Calculated properties

With r2SCAN+rVV10, we obtain for Pb8La4V5S22 (P-1) a bulk elastic modulus of 58 GPa.